Formula & System & Theory & Remark & Result \\
\hline
gaseous EtCpH & name: 1-ethylcyclopentadiene & ωB97M-V//ωB97X-D3(BJ) & - & IP_vert 8.01 eV; adiabatic ionization energy 7.78 eV \\
gaseous Ga(NEtMe)3 & name: tris(ethylmethylamido)gallium & PBE0-D3(BJ)//ωB97X-D3(BJ) & - & IP_vert 7.10 eV \\
gaseous AsCl2(OtBu) & name: (tert-butoxy)dichloroarsine & ωB97M-V//ωB97X-D3(BJ) & not checked against measurements & IP_vert 10.25 eV; electron affinity E(optimized neutral) − E(optimized anion) 1.46 eV; VDE (anion) 3.40 eV \\
gaseous Nb(SH)4 & name: tetrakis(sulfanyl)niobium & B2GP-PLYP-D3(BJ)//ωB97X-D3(BJ) & not checked against measurements & IP_vert 7.57 eV; adiabatic ionization energy 7.12 eV; VEA 1.37 eV \\
gaseous SbH2Et & name: ethyldihydridoantimony & ωB97M-V//ωB97X-D3(BJ) & not checked against measurements & IP_vert 8.97 eV; adiabatic ionization energy 8.50 eV \\
gaseous HfHCl & name: chlorohydridohafnium & r2SCAN-D4//ωB97X-D3(BJ) & not checked against measurements & IP_vert 7.63 eV; adiabatic ionization energy 7.12 eV; VEA 0.80 eV; electron affinity E(optimized neutral) − E(optimized anion) 0.90 eV; VDE (anion) 1.14 eV \\
gaseous SnF3(NH2) & name: amidotrifluorotin & ωB97M-V//ωB97X-D3(BJ) & not checked against measurements & IP_vert 11.55 eV; adiabatic ionization energy 10.49 eV; VEA 0.60 eV; electron affinity E(optimized neutral) − E(optimized anion) 1.76 eV; VDE (anion) 3.35 eV \\
gaseous Y(OMe)2 & name: dimethoxoyttrium & r2SCAN-D4//ωB97X-D3(BJ) & not checked against measurements & IP_vert 5.49 eV; adiabatic ionization energy 5.41 eV; VEA 0.56 eV; electron affinity E(optimized neutral) − E(optimized anion) 0.62 eV; VDE (anion) 0.63 eV \\
gaseous GeHCl2 & name: dichlorogermyl radical & B2GP-PLYP-D3(BJ)//ωB97X-D3(BJ) & not checked against measurements & IP_vert 9.24 eV; adiabatic ionization energy 8.15 eV; VEA 2.08 eV; electron affinity E(optimized neutral) − E(optimized anion) 2.97 eV; VDE (anion) 3.58 eV \\
gaseous GeH3(NiPr2) & name: (diisopropylamino)germane & r2SCAN-D4//ωB97X-D3(BJ) & not checked against measurements & IP_vert 7.48 eV; adiabatic ionization energy 7.09 eV \\
gaseous IF7 & name: iodine heptafluoride & ωB97M-V//ωB97X-D3(BJ) & not checked against measurements & IP_vert 14.23 eV; first adiabatic ionization energy (cation fragmented but still loosely held together) 11.89 eV \\
gaseous GaHF & name: fluorohydridogallium & ωB97M-V//ωB97X-D3(BJ) & not checked against measurements & IP_vert 9.03 eV; adiabatic ionization energy 7.91 eV; VEA 1.34 eV; electron affinity E(optimized neutral) − E(optimized anion) 1.74 eV; VDE (anion) 2.00 eV \\
gaseous Sn(NH2)2 & name: diamidotin & PBE0-D3(BJ)//ωB97X-D3(BJ) & not checked against measurements & IP_vert 8.64 eV; adiabatic ionization energy 8.36 eV; electron affinity E(optimized neutral) − E(optimized anion) 0.14 eV; VDE (anion) 0.59 eV \\
gaseous LuMe & name: methyllutetium & r2SCAN-D4//ωB97X-D3(BJ) & not checked against measurements & IP_vert 6.29 eV; adiabatic ionization energy 6.28 eV \\
gaseous BeI & name: beryllium monoiodide & B2GP-PLYP-D3(BJ)//ωB97X-D3(BJ) & not checked against measurements & IP_vert 8.31 eV; adiabatic ionization energy 8.26 eV; VEA 1.04 eV; electron affinity E(optimized neutral) − E(optimized anion) 1.28 eV; VDE (anion) 1.54 eV \\
gaseous FeCpCl(CO) & name: carbonylchloro(cyclopentadienyl)iron & ωB97M-V//ωB97X-D3(BJ) & not checked against measurements; a ground state's spin is unsure & IP_vert 7.93 eV; adiabatic ionization energy 7.60 eV; VEA 1.32 eV; electron affinity E(optimized neutral) − E(optimized anion) 1.67 eV; VDE (anion) 2.45 eV \\
gaseous PbBr & name: lead monobromide & ωB97M-V//ωB97X-D3(BJ) & not checked against measurements & IP_vert 7.41 eV; adiabatic ionization energy 7.34 eV; VEA 1.08 eV; electron affinity E(optimized neutral) − E(optimized anion) 1.25 eV; VDE (anion) 1.31 eV \\
gaseous Ta(SiMe3)Cl4 & name: tetrachloro(trimethylsilyl)tantalum & r2SCAN-D4//ωB97X-D3(BJ) & not checked against measurements & IP_vert 8.61 eV; IE_ad (rearranged cation structure) 7.19 eV; VEA 1.63 eV; electron affinity E(optimized neutral) − E(optimized anion) 2.06 eV; VDE (anion) 2.40 eV \\
gaseous SiCl2(SMe2) & name: dichloro(dimethyl sulfide)silicon & ωB97M-V//ωB97X-D3(BJ) & not checked against measurements & IP_vert 8.35 eV; adiabatic ionization energy 7.68 eV; EA (adiabatic, anion made up of loosely associated fragments) 0.70 eV; vertical detachment energy (VDE) of the anion as a loosely bound fragment complex 1.58 eV \\
gaseous GaBr & name: gallium monobromide & CCSD(T)//ωB97X-D3(BJ) & - & IP_vert 9.66 eV \\
gaseous Ir(CO)4 & name: tetracarbonyliridium & B2GP-PLYP-D3(BJ)//ωB97X-D3(BJ) & not checked against measurements & IP_vert 7.25 eV; adiabatic ionization energy 6.83 eV; VEA 2.10 eV; electron affinity E(optimized neutral) − E(optimized anion) 3.17 eV; VDE (anion) 3.96 eV \\
gaseous HfCl2(NH2)2 & name: diamidodichlorohafnium & ωB97M-V//ωB97X-D3(BJ) & not checked against measurements & IP_vert 9.94 eV; adiabatic ionization energy 9.23 eV; electron affinity E(optimized neutral) − E(optimized anion) 0.20 eV; VDE (anion) 1.72 eV \\
gaseous In(NH2) & name: amidoindium & r2SCAN-D4//ωB97X-D3(BJ) & not checked against measurements & IP_vert 8.50 eV; adiabatic ionization energy 7.86 eV \\
gaseous SiH2(SMe) & name: dihydrido(methanethiolato)silicon & CCSD(T)//ωB97X-D3(BJ) & not checked against measurements & IP_vert 7.77 eV; adiabatic ionization energy 6.95 eV; VEA 0.96 eV; electron affinity E(optimized neutral) − E(optimized anion) 1.69 eV; VDE (anion) 2.39 eV \\